According to ωB97X-D3(BJ), the vapor-phase conversion of TaCl5 to Ta(CH3C(O)O)Cl4 by protonolysis with CH3C(O)OH (byproduct HCl) has a length of the newly formed Ta–O bond in the first product of 2.14 Å, a BO_Mayer(Ta–O) of the new bond in product 1 of 1.21, a Hirshfeld atomic charge of tantalum in product 1 of 0.63 e, a newly formed H–Cl bond distance in product 2 of 1.28 Å and a Mayer bond order of the second product's new hydrogen–chlorine bond of 0.99.